Calculated properties

At the G0W0 from r2SCAN + r2SCAN relaxation energies level, a strontium substitutional on aluminum in ordered Ga0.75Al0.25P [P-43m] (alloy with an ordered atomic arrangement) (remark: not converged with the cell's size; not checked against measurements) shows a (0/−1) CTL above the VBM of 0.72 eV.

At the DFT-HSE06 level, a calcium substitutional on gallium complexed with a phosphorus substitutional on nitrogen in GaN (total magnetization (μB): 1 for q = +2, 0 for q = +1, metastable minimum for q = +1) (remark: it has rearranged away from the named sites; one charge is never the lowest (negative U)) shows a (+2/+1) CTL above the VBM of 0.75 eV and a (+2/+1) CTL below the CBM of 2.46 eV.

According to PBEsol on r2SCAN geometries, interstitial Fe in amorphous HfO2 (energetically preferred site of each cell, arithmetic mean over cells) (remark: not checked against measurements; a learned potential made the glass; charge or spin leaves the guest in some cells; this method may prefer other sites) has a (0/−1) CTL above the VBM of 3.40 eV.

At the HISS level, a ruthenium substitutional on zinc in ZnO (total magnetization (μB): 0 for q = +2, 1 for q = +1, metastable minimum for q = +1) (remark: this method missed its lab check) shows a (+2/+1) CTL above the VBM of 2.05 eV and a (+2/+1) CTL below the CBM of 1.41 eV.

According to r2SCAN with HSE06 band edges, a manganese substitutional on magnesium in rutile MgF2 [P4_2/mnm] (remark: less sure for a partly filled d or f shell; the host's gap may be too narrow; this method missed its lab check) has a (+1/0) CTL above the VBM of 3.67 eV and a (+1/0) CTL below the CBM of 5.79 eV.

At the DFT-r2SCAN level, Ge on Si's site next to interstitial Cu in α-quartz SiO2 [P3221] (in its lowest form at each charge) (remark: not checked against measurements) shows a (+2/+1) CTL above the VBM of 0.71 eV, a pressure derivative of the (+2/+1) level position above the valence-band maximum of 46 meV/GPa and a shift per unit pressure of the (+2/+1) trap depth measured from the conduction band edge, E_C − E_T of 47 meV/GPa.

At the DFT-HSE06 level, an arsenic interstitial in Al7BN8 [Cm] (alloy with an ordered atomic arrangement) (remark: a lower state may be missing; the host's gap may be too narrow; this method missed its lab check) shows a (+3/+1) CTL above the VBM of 2.01 eV, a (+3/+1) CTL below the CBM of 3.03 eV, a (+1/−1) CTL above the VBM of 3.29 eV, a (+1/−1) CTL below the CBM of 1.76 eV, a (−1/−3) CTL above the VBM of 4.09 eV and a (−1/−3) CTL below the CBM of 0.96 eV.

According to DFT-r2SCAN, interstitial Rh in amorphous LaAlO3 (energetically preferred site of each cell, arithmetic mean over cells) (remark: not checked against measurements; a learned potential made the glass) has a (+3/+2) CTL above the VBM of 0.91 eV, a (+2/+1) CTL above the VBM of 1.52 eV and a (+1/−1) CTL above the VBM of 2.66 eV.